According to HSE06@PBE, Bi2Sb2Se3STe2 (Pm) has a calculated direct band gap of 0.935 eV.
According to GGA-PBE, orthorhombic HfTiO<sub>4</sub> (Pmn2<sub>1</sub>) (+1.12% shear strain between [001] and [010]) has an average nearest-neighbor distance of 1.898 Å, a shortest bond length from O to its first coordination sphere of 1.800 Å and a distance from O to its farthest first-shell neighbor of 2.092 Å.
At the GGA-PBE level, GeSiO4 (P2) shows an average distance from the Ge site to its 4 nearest neighbors of 1.754 Å.
At the PET-OMat-S (machine-learned potential) level, AsNbO4 (Cmmm) shows a mean atomic volume of 12.5 Å3/atom.